formula	symmetry	system	functional	remark	surface energy [J/m²]	lab value
CdSnPAs(11-20) slab	No. 160	6.4 Å thick layer	DFT (PBEsol)	-	0.51	-
Ti2Ga	P63/mmc	(11-20) surface, 9.0 Å film	DFT (PBE)	doubtful: it includes the strain energy of another functional's geometry	1.78	-
InGa4As3Sb2(010) slab	No. 44	4.3 Å thick layer	PET-OMat-S (machine-learned potential)	-	0.38	-
CaBi2(001) slab	No. 63	4.5 Å thick layer	DFT (PBEsol)	-	0.57	-
monoclinic Cu2GeS3(010) slab	-	16.7 Å thick layer	PET-MAD-S 1.6 (machine-learned potential)	-	0.48	-
D011 NiAl3(010) slab	-	11.1 Å thick layer	PET-OMat-S (machine-learned potential)	-	1.44	-
Si2CGe	P3m1	(11-20) surface, 6.8 Å film	DFT (PBEsol)	-	0.45	-
zinc-blende AlAs	F-43m	(110) surface, 22.3 Å film	PET-OMat-S (machine-learned potential)	-	0.71	-
SrNi2As2(101) slab	No. 139	3.8 Å thick layer	PET-OMat-S (machine-learned potential)	-	0.60	-
GaAlPSb(11-20) slab	No. 160	8.3 Å thick layer	DFT (PBEsol)	-	0.55	-
1T-NiTe2(10-10) slab	No. 164	10.0 Å thick layer	DFT (PBEsol)	-	0.61	-
LuF3	P-3m1	(11-20) surface, 7.7 Å film	PET-OMat-S (machine-learned potential)	-	0.43	-
PtPd5Si3(010) slab	No. 38	22.4 Å thick layer	PW91	doubtful: it includes the strain energy of another functional's geometry	1.48	-
hcp Ti(0001) slab	-	11.3 Å thick layer	optB88-vdW	doubtful: it includes the strain energy of another functional's geometry	2.12	Ti (P63/mmc): mean surface energy 1.7 J/m²
B20 NiSi(001) slab	-	9.0 Å thick layer	vdW-DF-cx	doubtful: it includes the strain energy of another functional's geometry	1.37	-
WMo2	Fmmm	(001) surface, 6.7 Å film	DFT-LDA	-	3.46	-
TaRu2Al(110) slab	No. 123	8.8 Å thick layer	DFT (PBE)	-	2.38	-
tetragonal WSi2(001) slab	-	3.9 Å thick layer	PW91	doubtful: it includes the strain energy of another functional's geometry	2.31	-
δ′-NbN	P63/mmc	(10-10) surface, 12.9 Å film	r2SCAN+rVV10	-	2.84	-
theta-Al2Cu(101) slab	No. 140	5.7 Å thick layer	PET-OMat-S (machine-learned potential)	-	1.07	-
cubic AlSb(110) slab	-	13.2 Å thick layer	PBEsol+D3	doubtful: it includes the strain energy of another functional's geometry	0.79	-
ordered PtSi0.5Ge0.5(010) slab	No. 26	18.3 Å thick layer	PET-OMAD-S (machine-learned potential)	-	1.87	-
Ta2O5(010) slab	No. 65	6.5 Å thick layer	DFT (PBEsol)	-	0.78	-
ordered W0.5Mo0.5(100) slab	No. 12	8.9 Å thick layer	EAM (force field)	-	2.37	-
Ta2NbCN2(010) slab	No. 38	13.7 Å thick layer	BLYP	doubtful: it includes the strain energy of another functional's geometry	2.84	-
GeSi2N4(010) slab	No. 11	4.4 Å thick layer	MACE-MPA-0 (machine-learned potential)	-	2.26	-
wurtzite AlN(10-10) slab	-	8.1 Å thick layer	TPSS	doubtful: it includes the strain energy of another functional's geometry	2.25	-
Ir2Co3(001) slab	No. 71	19.4 Å thick layer	DFT (PBE)	-	2.70	-
CoCu2Ti(110) slab	No. 99	8.6 Å thick layer	r2SCAN meta-GGA	doubtful: it includes the strain energy of another functional's geometry	1.64	-
Zr3RuW2Si3	Amm2	(010) surface, 12.2 Å film	DFT (PBE)	-	2.60	-
MoPt2-type VPt2(110) slab	No. 71	8.9 Å thick layer	DFT (PBEsol)	doubtful: it includes the strain energy of another functional's geometry	2.37	-
Ni	Fm-3m	(001) surface, 8.8 Å film	EAM (force field)	-	1.87	Ni (Fm-3m): mean surface energy 1.73 J/m²